Calculated properties

- the aqueous cleavage of the Si-H bond of Si(SiH3)(PH2)(OH)-H (a cluster model of silicon with phosphorus) by OH⁻, 3 further explicit waters, etchant at 1 mol/L, an alternative to the lowest path found, associative path: ωB97M-V/SMD//B3LYP-D4 (remark: this method missed its lab check) ΔG‡ at 25 °C (maximum rise in G from the reactants or any prior minimum) 59.5 kJ/mol
- Si-Ge bond breaking by HF2⁻(aq) in SiGe modeled as a SiH2F-GeH3 cluster, 3 further explicit waters, etchant at 1 mol/L, associative path: PBE0-D3(BJ)/SMD//B3LYP-D4 (remark: this method missed its lab check; ωB97M-V's barriers for Ge and SiGe are far above those from measured etch rates) ΔG‡ at 25 °C (maximum rise in G from the reactants or any prior minimum) 51.6 kJ/mol, log10 of the pseudo-first-order Eyring rate constant per bond in s⁻¹ at 25 °C and 1 mol/L etchant 3.8
- Si-Si bond cleavage in Si(SiH3)2(OH)-SiH3 (a cluster model of silicon) by HF2⁻ in aqueous solution, 3 further explicit waters, etchant at 1 mol/L, associative path: LC-ωPBE-D3(BJ)/SMD//B3LYP-D4 (remark: this method missed its lab check; rough, as its top isn't a saddle) ΔG‡ at 25 °C (maximum rise in G from the reactants or any prior minimum) 97.6 kJ/mol, log10 of the pseudo-first-order Eyring rate constant per bond in s⁻¹ at 25 °C and 1 mol/L etchant -4.3
- cleavage of the Ti–O bond by aqueous Cl⁻ in the Ti(OH)3-OTi(OH)3 cluster model of TiO2, 3 further explicit waters, etchant at 1 mol/L, a path on which the metal first binds the new group: PBE0-D3(BJ)/SMD//B3LYP-D4 (remark: this method missed its lab check; the metal has fewer neighbors than in many solids, so may react far more easily than its film; the metal may hold too few waters; ωB97M-V's barriers on metals are below measured ones; forms with a further bridge, which can be much lower, were left out) ΔG‡ at 25 °C (maximum rise in G from the reactants or any prior minimum) 65.4 kJ/mol, log10 of the pseudo-first-order Eyring rate constant per bond in s⁻¹ at 25 °C and 1 mol/L etchant 1.3
- solution-phase oxidation by HO2⁻ of the Si–Ge linkage in SiH(OH)2–GeH3 (a cluster mimicking SiGe, with water as solvent), 3 further explicit waters, etchant at 1 mol/L, multistep oxidation: LC-ωPBE-D3(BJ)/SMD//B3LYP-D4 (remark: this method missed its lab check; ωB97M-V's barriers for Ge and SiGe are far above those from measured etch rates) ΔG‡ at 25 °C (maximum rise in G from the reactants or any prior minimum) 52.8 kJ/mol, log10 of the pseudo-first-order Eyring rate constant per bond in s⁻¹ at 25 °C and 1 mol/L etchant 3.5
- the aqueous cleavage of the Si-N bond of Si(SiH3)2(NH2)-NHSiH3 (a cluster model of silicon-rich nitride) by acid hydrolysis with H3O⁺, 3 further explicit waters, etchant at 1 mol/L, associative path: PBE0-D3(BJ)/SMD//B3LYP-D4 (remark: this method missed its lab check; ωB97M-V's Si-N barriers are far below those from measured etch rates) ΔG‡ at 25 °C (maximum rise in G from the reactants or any prior minimum) 28.2 kJ/mol, log10 of the pseudo-first-order Eyring rate constant per bond in s⁻¹ at 25 °C and 1 mol/L etchant 7.9
- Y–O bond cleavage in YCl2(H2O)-OY(OH)2(H2O) (a cluster model of Y2O3) by H3PO4 in aqueous solution, 3 further explicit waters, etchant at 1 mol/L, a path on which the metal first binds the new group: r2SCAN-D4/SMD//B3LYP-D4 (remark: this method missed its lab check; the metal has fewer neighbors than in many solids, so may react far more easily than its film; the metal may hold too few waters; ωB97M-V's barriers on metals are below measured ones; forms with a further bridge, which can be much lower, were left out) ΔG‡ at 25 °C (maximum rise in G from the reactants or any prior minimum) 43.5 kJ/mol, log10 of the pseudo-first-order Eyring rate constant per bond in s⁻¹ at 25 °C and 1 mol/L etchant 5.2
- joint attack of aqueous HF and H3O⁺ on cluster-modeled low-k organosilicate (Si(CH3)2F-OSiH3) with Si-O bond rupture, 3 further explicit waters, etchant at 1 mol/L, its parts already together, direct path with no adduct: ωB97M-V/C-PCM//B3LYP-D4 (remark: this method missed its lab check; a lower path may exist) ΔG‡ at 25 °C (maximum rise in G from the reactants or any prior minimum) 100.4 kJ/mol, log10 k (Eyring, per bond, k in s⁻¹, 25 °C, 1 M preassociated etchant) -4.8
- cleavage of the Al–O bond by aqueous F⁻ in the Al(OH)F(H2O)-OAl(OH)2(H2O) cluster model of Al2O3, 3 further explicit waters, etchant at 1 mol/L, a path on which the metal first binds the new group: ωB97M-V/SMD//B3LYP-D4 (remark: this method missed its lab check; the metal has fewer neighbors than in many solids, so may react far more easily than its film; the metal may hold too few waters; ωB97M-V's barriers on metals are below measured ones; forms with a further bridge, which can be much lower, were left out) ΔG‡ at 25 °C (maximum rise in G from the reactants or any prior minimum) 27.7 kJ/mol, log10 of the pseudo-first-order Eyring rate constant per bond in s⁻¹ at 25 °C and 1 mol/L etchant 7.9
- the aqueous cleavage of the Si-O bond of Si(OH)3-OSi(OH)3 (a cluster model of SiO2) by H2SO4, 3 further explicit waters, etchant at 1 mol/L, its parts already together, associative path: LC-ωPBE-D3(BJ)/SMD//B3LYP-D4 (remark: this method missed its lab check) ΔG‡ at 25 °C (maximum rise in G from the reactants or any prior minimum) 62.5 kJ/mol, log10 k (Eyring, per bond, k in s⁻¹, 25 °C, 1 M preassociated etchant) 1.8
- etch reaction of SiH(SiH3)2-SiH3 with NH4⁺/F⁻ (silicon cluster model, Si-Si bond breaking, aqueous), 3 further explicit waters, etchant at 1 mol/L, its parts already together, an alternative to the lowest path found, associative path: r2SCAN-D4/SMD//B3LYP-D4 (remark: this method missed its lab check; rough, as a constrained structure stands in for a saddle) ΔG‡ at 25 °C (maximum rise in G from the reactants or any prior minimum) 130.4 kJ/mol
- the aqueous cleavage of the Si-F bond of Si(SiH3)3-F (a cluster model of silicon after a halogen's etch) by water (helped by HF), 3 further explicit waters, etchant at 1 mol/L, associative path: ωB97M-V/C-PCM//B3LYP-D4 (remark: this method missed its lab check) ΔG‡ at 25 °C (maximum rise in G from the reactants or any prior minimum) 80.1 kJ/mol, log10 of the pseudo-first-order Eyring rate constant per bond in s⁻¹ at 25 °C and 1 mol/L etchant -1.2
- aqueous Si-Si bond oxidation reaction SiH2(OH)-SiH2OH + H2O2 (cluster model of silicon), 3 further explicit waters, etchant at 1 mol/L, an alternative to the lowest path found, multistep oxidation: DLPNO-CCSD(T)/CBS//B3LYP-D4 plus ωB97M-V/SMD solvation (remark: this method missed its lab check) ΔG‡ at 25 °C (maximum rise in G from the reactants or any prior minimum) 96.5 kJ/mol
- the aqueous oxidation of the Si-H bond of Si(GeH3)(OH)2-H (a cluster model of SiGe) by H2O2, 3 further explicit waters, etchant at 1 mol/L, multistep oxidation: r2SCAN-D4/SMD//B3LYP-D4 (remark: this method missed its lab check) ΔG‡ at 25 °C (maximum rise in G from the reactants or any prior minimum) 62.7 kJ/mol, log10 of the pseudo-first-order Eyring rate constant per bond in s⁻¹ at 25 °C and 1 mol/L etchant 1.8
- aqueous-phase reaction of HF2⁻ with Ge(GeH3)(OH)2-GeH3 (Ge cluster model) that breaks the Ge-Ge bond, 3 further explicit waters, etchant at 1 mol/L, associative path: PBE0-D3(BJ)/SMD//B3LYP-D4 (remark: this method missed its lab check; a lower path may exist; ωB97M-V's barriers for Ge and SiGe are far above those from measured etch rates) ΔG‡ at 25 °C (maximum rise in G from the reactants or any prior minimum) 135.2 kJ/mol, log10 of the pseudo-first-order Eyring rate constant per bond in s⁻¹ at 25 °C and 1 mol/L etchant -10.9
- aqueous cleavage of the Si-O bond of Si(CH2Cl)(OH)2-OSiH3 (a cluster model of a low-k film or a silane's monolayer) by HF with H3O⁺, 3 further explicit waters, etchant at 1 mol/L, its parts already together, an alternative to the lowest path found, associative path: ωB97M-V/C-PCM//B3LYP-D4 (remark: this method missed its lab check; the vibrations don't confirm a saddle) ΔG‡ at 25 °C (maximum rise in G from the reactants or any prior minimum) 81.7 kJ/mol
- aqueous Si-N bond-breaking etch reaction between two HF molecules and the Si(NH2)3-NHSiH3 cluster model of SiN_x, 3 further explicit waters, etchant at 1 mol/L, its parts already together, associative path: r2SCAN-D4/SMD//B3LYP-D4 (remark: this method missed its lab check; probably overstates the barrier, as another protonated group would leave first; ωB97M-V's Si-N barriers are far below those from measured etch rates) ΔG‡ at 25 °C (maximum rise in G from the reactants or any prior minimum) 46.0 kJ/mol, log10 k (Eyring, per bond, k in s⁻¹, 25 °C, 1 M preassociated etchant) 4.7
- aqueous cleavage of the Si-H bond of Si(OSiH3)3-H (a cluster model of silicon's native oxide) by water (helped by H3PO4), 3 further explicit waters, etchant at 1 mol/L, an alternative to the lowest path found, associative path: ωB97M-V/C-PCM//B3LYP-D4 (remark: this method missed its lab check) ΔG‡ at 25 °C (maximum rise in G from the reactants or any prior minimum) 126.1 kJ/mol
- H2O2-mediated oxidation of the SiGe model compound SiH2(GeH3)–H at the Si–H bond in water, 3 further explicit waters, etchant at 1 mol/L, multistep oxidation: r2SCAN-D4/SMD//B3LYP-D4 (remark: this method missed its lab check) ΔG‡ at 25 °C (maximum rise in G from the reactants or any prior minimum) 94.3 kJ/mol, log10 of the pseudo-first-order Eyring rate constant per bond in s⁻¹ at 25 °C and 1 mol/L etchant -3.7
- the aqueous cleavage of the Si-O bond of Si(OPO(OH)2)(OSiH3)2-OSiH3 (a cluster model of SiO2) by water (helped by H3PO4), 3 further explicit waters, etchant at 1 mol/L, an alternative to the lowest path found, associative path: r2SCAN-D4/SMD//B3LYP-D4 (remark: this method missed its lab check) ΔG‡ at 25 °C (maximum rise in G from the reactants or any prior minimum) 49.6 kJ/mol
- the aqueous oxidation of the Si-Si bond of SiH(OH)2-SiH3 (a cluster model of silicon) by peracetic acid, 3 further explicit waters, etchant at 1 mol/L, multistep oxidation: LC-ωPBE-D3(BJ)/SMD//B3LYP-D4 (remark: this method missed its lab check) ΔG‡ at 25 °C (maximum rise in G from the reactants or any prior minimum) 85.2 kJ/mol, log10 of the pseudo-first-order Eyring rate constant per bond in s⁻¹ at 25 °C and 1 mol/L etchant -2.1
- AcOOH-mediated oxidation of the silicon model compound SiH2(OH)–SiH2OH at its Si–Si bond in water, 3 further explicit waters, etchant at 1 mol/L, multistep oxidation: LC-ωPBE-D3(BJ)/SMD//B3LYP-D4 (remark: this method missed its lab check) ΔG‡ at 25 °C (maximum rise in G from the reactants or any prior minimum) 87.8 kJ/mol, log10 of the pseudo-first-order Eyring rate constant per bond in s⁻¹ at 25 °C and 1 mol/L etchant -2.6
- aqueous-phase reaction of H2O with GeH(OH)2-GeH3 (Ge cluster model) that breaks the Ge-Ge bond, 3 further explicit waters, in pure water, an alternative to the lowest path found, associative path: ωB97M-V/SMD//B3LYP-D4 (remark: this method missed its lab check; ωB97M-V's barriers for Ge and SiGe are far above those from measured etch rates) ΔG‡ at 25 °C (maximum rise in G from the reactants or any prior minimum) 147.6 kJ/mol
- aqueous cleavage of the Al-O bond of Al(OH)2(H2O)-OSi(OH)3 (a cluster model of a silicate of Al) by acetic acid, 3 further explicit waters, etchant at 1 mol/L, a path on which the metal first binds the new group: LC-ωPBE-D3(BJ)/SMD//B3LYP-D4 (remark: this method missed its lab check; the metal has fewer neighbors than in many solids, so may react far more easily than its film; the metal may hold too few waters; ωB97M-V's barriers on metals are below measured ones; forms with a further bridge, which can be much lower, were left out) Gibbs free energy barrier at 25 °C (largest rise from the reactants or any preceding minimum, including off-path minima) 41.5 kJ/mol, log10 of the pseudo-first-order Eyring rate constant per bond in s⁻¹ at 25 °C and 1 mol/L etchant 5.5
- neutral aqueous hydrolysis of Ge(SiH3)2(OH)–SiH3 (a cluster mimicking SiGe) at the Ge–Si bond, 3 further explicit waters, in pure water, direct path with no adduct: r2SCAN-D4/SMD//B3LYP-D4 (remark: this method missed its lab check; ωB97M-V's barriers for Ge and SiGe are far above those from measured etch rates) ΔG‡ at 25 °C (maximum rise in G from the reactants or any prior minimum) 158.4 kJ/mol, per-bond log10 TST rate (rate in s⁻¹) in water alone at T = 25 °C -15.0
- SiH(SiH3)(OH)-SiH3 + HO2⁻ reaction in water (Si–Si bond oxidation, silicon cluster model), 3 further explicit waters, etchant at 1 mol/L, multistep oxidation: ωB97M-V/SMD//B3LYP-D4 (remark: this method missed its lab check) ΔG‡ at 25 °C (maximum rise in G from the reactants or any prior minimum) 28.8 kJ/mol, log10 of the pseudo-first-order Eyring rate constant per bond in s⁻¹ at 25 °C and 1 mol/L etchant 7.7
- the aqueous cleavage of the Si-Br bond of SiH(SiH3)2-Br (a cluster model of silicon after a halogen's etch) by water, 3 further explicit waters, in pure water, an alternative to the lowest path found, direct path with no adduct: ωB97M-V/SMD//B3LYP-D4 (remark: this method missed its lab check; rough, as a constrained structure stands in for a saddle) ΔG‡ at 25 °C (maximum rise in G from the reactants or any prior minimum) 23.1 kJ/mol
- aqueous cleavage of the Si-Si bond of SiF-Si under the dimer of a nine-atom cage cut from Si(100) and capped with H (a cluster model of silicon) by F⁻, 3 further explicit waters, etchant at 1 mol/L, associative path: r2SCAN-D4/SMD//B3LYP-D4 (remark: this method missed its lab check; rough, as its top isn't a saddle) ΔG‡ at 25 °C (maximum rise in G from the reactants or any prior minimum) 65.0 kJ/mol, log10 of the pseudo-first-order Eyring rate constant per bond in s⁻¹ at 25 °C and 1 mol/L etchant 1.4
- the aqueous cleavage of the Si-C bond of Si(OH)3-CH2SiH3 (a cluster model of SiC or SiCO) by HF2⁻, 6 further explicit waters, etchant at 1 mol/L, associative path: LC-ωPBE-D3(BJ)/SMD//B3LYP-D4 (remark: this method missed its lab check) ΔG‡ at 25 °C (maximum rise in G from the reactants or any prior minimum) 162.7 kJ/mol, log10 of the pseudo-first-order Eyring rate constant per bond in s⁻¹ at 25 °C and 1 mol/L etchant -15.7
- Ge–Si oxidation by H2O2(aq) in SiGe modeled as the GeH(SiH3)(OH)-SiH3 cluster, 3 further explicit waters, etchant at 1 mol/L, multistep oxidation: r2SCAN-D4/SMD//B3LYP-D4 (remark: this method missed its lab check; ωB97M-V's barriers for Ge and SiGe are far above those from measured etch rates) ΔG‡ at 25 °C (maximum rise in G from the reactants or any prior minimum) 69.1 kJ/mol, log10 of the pseudo-first-order Eyring rate constant per bond in s⁻¹ at 25 °C and 1 mol/L etchant 0.7
- the aqueous cleavage of the Si-O bond of Si(OSiH3)2Cl-OSiH3 (a cluster model of SiO2) by F⁻, 3 further explicit waters, etchant at 1 mol/L, associative path: ωB97M-V/C-PCM//B3LYP-D4 (remark: this method missed its lab check; a lower path may exist) ΔG‡ at 25 °C (maximum rise in G from the reactants or any prior minimum) 98.2 kJ/mol, log10 of the pseudo-first-order Eyring rate constant per bond in s⁻¹ at 25 °C and 1 mol/L etchant -4.4
- the aqueous cleavage of the Si-Si bond of Si(GeH3)2(OH)-SiH3 (a cluster model of SiGe) by OH⁻, 3 further explicit waters, etchant at 1 mol/L, associative path: r2SCAN-D4/SMD//B3LYP-D4 (remark: this method missed its lab check) ΔG‡ at 25 °C (maximum rise in G from the reactants or any prior minimum) 57.2 kJ/mol, log10 of the pseudo-first-order Eyring rate constant per bond in s⁻¹ at 25 °C and 1 mol/L etchant 2.8